Q: What does HSE06 give for an O atom (bonded to 2 Si at 1.61 to 1.70 Å with an angle of 160°; 1.7 Å from the defect's centre; at the Si/SiO2 interface at the channel's lower face) at a Si dangling bond (backed by two Si and one O) (charge -1; 0.1 Å into the Si from the Si/SiO2 interface at the channel's lower face) in a stack of ZrO₂ on Si(001) with an interfacial SiO₂ layer (remark: one small model of the interface)?
A: The intrinsic-atomic-orbital (IAO) charge of O (ground state) is -0.90 e.

Task: estimate the HSE06 result for an O atom (bonded to 1 H at 0.97 Å, 1 Ga at 1.89 Å and 1 In at 2.22 Å; bonded to the added H; 6.3 Å into the amorphous InGaZnO4 from the interface) at C on O's site with added H (charge +7; 4.5 Å into the amorphous InGaZnO4 from the interface) in a stack of amorphous SiO2 on amorphous InGaZnO4 (remark: one small model of the interface; includes a wider rearrangement of the stack; an unsure alignment; atoms move off their sites).
Answer: intrinsic-atomic-orbital (IAO) charge of O (ground state) -0.75 e

Q: What does HSE06 give for an O atom (bonded to 1 N at 1.23 Å and 1 Al at 1.89 Å with an angle of 121°; bonded to the added N; 2.9 Å into the amorphous Al2O3 from the interface) at an O vacancy with added N (charge +5; 1.8 Å into the amorphous Al2O3 from the interface) in a stack of amorphous InGaZnO₄ with an amorphous Al₂O₃ overlayer (remark: one small model of the interface; includes a wider rearrangement of the stack; an unsure alignment; atoms move off their sites)?
A: The intrinsic-atomic-orbital (IAO) charge of O (ground state) is -0.29 e.

Task: estimate the HSE06 result for an O atom (bonded to 2 Si at 1.63 to 1.64 Å with an angle of 157°; 2.2 Å from the defect's centre; 3.5 Å into the amorphous SiO2 from the interface) at an O vacancy (charge 0; 2.6 Å into the amorphous SiO2 from the interface) in a stack of 4H-SiC(1-100)/SiO₂ interface structure (remark: one small model of the interface).
Answer: intrinsic-atomic-orbital (IAO) charge of O (ground state) -0.92 e

Q: What does HSE06 give for an O atom (bonded to 2 Al at 1.78 to 1.81 Å and 1 In at 2.15 Å; 4.8 Å from the defect's centre; 1.2 Å into the amorphous Al2O3 from the interface) at an In dangling bond (backed by two P and one O) (charge +1; 0.9 Å into the InP from the interface) in a stack of Al₂O₃-covered, indium-terminated InP(001) (remark: one small model of the interface; includes a wider rearrangement of the stack)?
A: The intrinsic-atomic-orbital (IAO) charge of O (ground state) is -0.87 e.

Task: estimate the HSE06 result for an O atom (bonded to 2 Si at 1.61 to 1.63 Å with an angle of 147°; 3.1 Å from the defect's centre; 1.0 Å into the Si from the interface) at a Si dangling bond (backed by three Si, a model of the Pb1 centre) with B in place of the Si (charge 0; 1.1 Å into the Si from the interface) in a stack of SiO₂/Si(001) stack (remark: one small model of the interface).
Answer: intrinsic-atomic-orbital (IAO) charge of O (ground state) -0.90 e

Q: What does HSE06 give for an O atom (bonded to 2 Zn at 1.97 to 2.09 Å and 1 In at 2.18 Å; 3.8 Å from the defect's centre; 6.9 Å into the amorphous InGaZn4O7 from the interface) at N on O's site with added H (charge 0; 6.8 Å into the amorphous InGaZn4O7 from the interface) in a stack of amorphous Al2O3 on amorphous InGaZn4O7 (remark: one small model of the interface; includes a wider rearrangement of the stack)?
A: The intrinsic-atomic-orbital (IAO) charge of O (ground state) is -1.23 e.